Computed values

Formula  Symmetry  Case  Theory  Remark  Result
clean Ru(0001) surface  -  reaction SiH4 → SiH3* + H*, cell footprint 1.01 nm², gas pressure set to 10 Pa  transition-state theory on rev-vdW-DF2//r2SCAN+rVV10  this method missed its lab check on sticking probabilities; a lower, reacted state exists; an upper limit; no saddle was found; other bonds change too  log10 of the net rate per site in s⁻¹ at 150 °C, ignoring competing reactions 4.7; log10 of the net rate per site in s⁻¹ at 250 °C, ignoring competing reactions 4.6; log10 of the net rate per site in s⁻¹ at 350 °C, ignoring competing reactions 4.6; log10 of the net rate per site in s⁻¹ at 450 °C, ignoring competing reactions 4.5
wurtzite GaN alloyed with Li and P at 12.5% and 12.5% of the cation sites, respectively  -  no applied stress, one SQS realization with cell contents Ga36Li6P6N48  DFT-LDA  not checked against measurements  open-circuit LA velocity along c, vL^D 7.52 km/s
hexagonal cobalt (Co)  P6_3/mmc  cleavage fracture on a (0001) plane decorated with P_Co substitutional defects, 4.78 P atoms/nm² (1 per 4 primitive surface cells), charge-neutral supercell, cleaved between atomic layers 1.98 Å apart  DFT (PBEsol)  -  rigid-body separation energy E_sep at a crack opening of 0.25 Å 0.398 J/m^2; rigid-body separation energy E_sep at a crack opening of 0.45 Å 0.999 J/m^2; rigid-body separation energy E_sep at a crack opening of 0.5 Å 1.161 J/m^2; rigid-body separation energy E_sep at a crack opening of 0.65 Å 1.641 J/m^2; rigid-body separation energy E_sep at a crack opening of 0.9 Å 2.361 J/m^2; rigid-body separation energy E_sep at a crack opening of 1.4 Å 3.374 J/m^2
amorphous In-Ga-Zn oxide (In:Ga:Zn = 2:2:1)  -  O atom (bonded to 2 In and 1 Ga; 2.49 Å from the defect) at interstitial H (charge -1; as H on metal; nearest metals In at 2.0 Å, Ga at 2.1 Å, In at 2.2 Å, Ga at 2.6 Å and Ga at 3.0 Å)  HSE06 on r2SCAN geometries  such values missed their lab check; a learned potential made the glass; usually not the lowest form at this charge  ¹⁷O quadrupolar coupling constant C_Q -3.96 MHz
a-Al2O3/a-InGa3Zn2O8 stack  -  model's 2 O atoms bonded to two Al in the amorphous Al2O3 in a stack  PBEsol on HSE06 geometries  atoms' shifts narrowly missed their lab check; one small model of the interface; includes this model's interface dipole  average initial-state O 1s core-level shift relative to the mean binding energy inside the amorphous InGa3Zn2O8 -1.96 eV; min. initial-state O 1s CLS (vs. a-InGa3Zn2O8 interior average) -2.00 eV; max. initial-state O 1s BE shift (vs. mean BE inside the a-InGa3Zn2O8) -1.92 eV
wurtzite AlN alloyed with Zn and Zr at 12.5% and 12.5% of the cation sites, respectively  -  σ = 0, monodomain, single SQS configuration, Al36Zn6Zr6N48  HSE06 hybrid DFT  not checked against measurements  piezoelectric constant e33 2.16 C/m²; piezoelectric constant e31 -0.74 C/m²; piezoelectric constant e15 -0.29 C/m²; e31,f -1.70 C/m²
one bromine atom incorporated substitutionally on the titanium sublattice 4.2 Å beneath the C49-TiSi2(021) surface terminated by silicon  -  axes a < c < b, Br relaxes off the site  r2SCAN+rVV10 on rescaled rev-vdW-DF2 geometries  the same calculation in rev-vdW-DF2 missed its lab check on pure metals; the real surface would probably be partly covered by its own adatoms; reference state: metastable, as a structure with a displaced host atom lies over 1 eV lower  E_seg (vs. equivalent site 4.5 Å deep, negative when this site is preferred) 0.15 eV
silicon (Si)  -  F in an interstitial position next to substitutional Pt, charge -1, atom: Si with 3 Si at 2.25 to 2.31 Å and 1 Pt at 2.41 Å, bonded to the defect's own Si  HSE06 ΔSCF on r2SCAN geometries  such values missed their lab check; one k-point can split like atoms by about 0.3 eV; the frozen core may make Si's shifts 10 to 20% too large  EB(Si 2p) − EB(Si 2p, perfect crystal) -1.06 eV
amorphous In-Ga-Zn oxide (In:Ga:Zn = 3:1:2)  -  O atom (bonded to 3 In and 1 Ga; to 2 In and 1 Ga without the defect; 3.51 Å from the defect) at an O vacancy (charge 0; the missing O was bonded to 1 In, 1 Ga and 2 Zn; nearest metals Ga at 1.7 Å, In at 1.9 Å, Zn at 2.4 Å, Zn at 2.9 Å and Zn at 2.9 Å)  r2SCAN meta-GGA  such values missed their lab check; a learned potential made the glass; includes a lasting rearrangement of the glass  ¹⁷O quadrupolar coupling constant C_Q -2.44 MHz; ηQ 0.73
clean W(110) surface  -  reaction Mo(NMe2)4 → Mo(NMe2)3* + NMe2* (Mo(NMe2)4 = tetrakis(dimethylamido)molybdenum), 1.13 nm² surface unit cell  rev-vdW-DF2//r2SCAN+rVV10  not checked against measurements; other bonds change too  adsorbed-product state energy with respect to the isolated reactants -5.02 eV
orthorhombic hafnium monosilicide (HfSi)  Pnma  Si-on-Hf antisite defect, lowest-energy structure identified  PBEsol + dilute-defect thermodynamics with r2SCAN vibrations  not checked against measurements  lg cd at thermal equilibrium, 400 °C, stoichiometric material, cd per lattice site -20.5; log10 ceq (per lattice site) at 400 °C, Hf-rich by 0.2 at.% -49.8; log10 ceq (per lattice site) at 400 °C, Si-rich by 0.2 at.% -2.7
underdense amorphous InGaZnO4 of density 5.53 g/cm³  -  In atom (bonded to 6 O; 3.59 Å from the defect) at interstitial H (charge -1; as H on metal; nearest metals Zn at 1.8 Å, In at 1.9 Å, Ga at 2.6 Å, Zn at 2.7 Å and Ga at 3.4 Å)  LAK on r2SCAN geometries  such values missed their lab check, which had only other elements; a learned potential made the glass; usually not the lowest form at this charge  ¹¹⁵In nuclear quadrupole coupling constant (C_Q) -195 MHz
interstitial H in amorphous In-Ga-Zn oxide (In:Ga:Zn = 1:1:4)  -  mean over sites, Fermi level at the conduction band minimum, against ½H2  r2SCAN meta-GGA  a learned potential made the glass; not checked against measurements  formation energy of the defect in the +1 charge state -0.84 eV; E_f (q = -1, hydride only at q = -1) 1.13 eV
the aqueous cleavage of the Si-O bond of Si(OCH3)2(CH2CH2CH3)-OCH3 by OH⁻  -  3 further explicit waters, etchant at 1 mol/L, associative path  ωB97M-V/C-PCM//B3LYP-D4  this method missed its lab check; the change with temperature is unreliable  log10 of the reaction rate per bond in 1/s from the Eyring equation at 80 °C with 1 M etchant -1.0
the gas-phase dissociation GeF3I⁻ → GeF3⁻ + I  -  -  ωB97M-V//ωB97X-D3(BJ)  not checked against measurements  ΔE_diss(0 K) 0.93 eV
gas-phase electron-impact dissociative ionization SiF2ClI + e⁻ → F⁺ + SiFClI + 2e⁻  -  -  ωB97M-V//ωB97X-D3(BJ)  not checked against measurements  thermodynamic threshold (T = 0 K) 24.05 eV
gas-phase electron-impact dissociative ionization CoOCl2 + e⁻ → Cl⁺ + CoOCl + 2e⁻  -  -  ωB97M-V//ωB97X-D3(BJ)  not checked against measurements; the double hybrid and the other functionals disagree  thermodynamic threshold (T = 0 K) 14.58 eV
one Sn atom on free-standing monolayer GaSe with one Se vacancy in the upper face  -  at the transition state for passing through  r2SCAN+rVV10  -  distortion energy of the sheet 4.25 eV
Ru2Al3  I4/mmm  0.2 at.% excess Al  r2SCAN + dilute-defect thermodynamics  this method missed its lab check on diffusion in compounds; uses lower magnetic states in which it wasn't relaxed  effective Ea of diffusion by the Al vacancy mechanism at 300 °C, basal plane, sum of formation and migration energies 3.99 eV; effective Ea of diffusion by the Ru vacancy mechanism at 300 °C, basal plane, sum of formation and migration energies 3.60 eV; Arrhenius activation energy of D⊥c for the Al antisite-vacancy pair at 300 °C, including defect formation and migration 3.18 eV; Arrhenius activation energy of D⊥c for the Ru antisite-vacancy pair at 300 °C, including defect formation and migration 7.52 eV; in-plane (⟂ c) effective diffusion activation energy at 300 °C, divacancy mechanism, including formation and migration terms 5.07 eV; effective activation energy for Al interstitial-mediated diffusion in the basal plane at 300 °C (formation + migration) 4.56 eV
reaction MoH(Cp)* → MoH* + (Cp)* on Mo(111)  -  -  RPBE//rev-vdW-DF2  -  ETS − EIS, with the adsorbed reactant as initial state 1.37 eV
polar orthorhombic (Pca21) Hf0.5Zr0.5O2 with La on 6.25% of the cation sites, Si on 3.12% of the cation sites and compensating vacancies on 1.56% of the O sites  -  stress-free, one quasi-random Zr15Hf14La2SiO63 cell, uniform polarization reversal with the polar and spacer layers swapping roles  r2SCAN meta-GGA  not checked against measurements; includes an atom's hop to another site  energy barrier for polarization reversal 50.5 meV per formula unit; energy of the switched state relative to the initial state, with the dopant sites unchanged 10.7 meV per formula unit; Ps = ΔP/2 along the c axis 46.8 μC/cm²
bond scission of adsorbed CH3CCH that gives CH3CC* and H* on copper (111)  -  -  harmonic transition-state theory on RPBE//rev-vdW-DF2  -  log10 of the forward rate constant in s⁻¹ at 200 °C 1.6; log10 of the forward rate constant in s⁻¹ at 300 °C 3.9; log10 of the forward rate constant in s⁻¹ at 400 °C 5.6; log10 of the backward rate constant in site⁻¹ s⁻¹ at 300 °C and unit coverages 5.3; log₁₀ of the surface reaction probability per collision from the gas phase at 300 °C -9.2
a-Si3N4 surface bearing 4.3 NH2 groups and 4.3 NH groups per nm²  -  reaction Mo(CO)6 → Mo(CO)5* + CO at a full inhibitor layer of acetic acid (bound by AcOH + NH2* → C2H3O2* + NH3; 4.3 per nm²), less one molecule per cell,, cell footprint 1.16 nm², gas pressure set to 10 Pa  transition-state theory on HSE06-D3(BJ)//r2SCAN+rVV10  not checked against measurements; its edge-sharing tetrahedra may be unusually reactive; one patch of a glass that a learned potential made; the slab has a lower form; with estimated vibrations  log10 of the net rate per site in s⁻¹ at 150 °C, ignoring competing reactions -8.7; log10 of the net rate per site in s⁻¹ at 250 °C, ignoring competing reactions -7.1; log10 of the net rate per site in s⁻¹ at 350 °C, ignoring competing reactions -6.0
Al0.67Sc0.33N (wurtzite), B content 8.33% of cation sites  -  (0001) growth plane, -2% biaxial strain, disorder represented by a single quasi-random Al28Sc16B4N48 supercell  r2SCAN+rVV10  -  average Born effective charge of Al perpendicular to the c axis 2.63 e; mean transverse (Born) effective charge Z*T of Al for displacement and polarization along c 2.73 e; average Born effective charge of Sc perpendicular to the c axis 3.14 e; mean transverse (Born) effective charge Z*T of Sc for displacement and polarization along c 3.30 e; average Born effective charge of B perpendicular to the c axis 2.40 e; mean transverse (Born) effective charge Z*T of B for displacement and polarization along c 2.43 e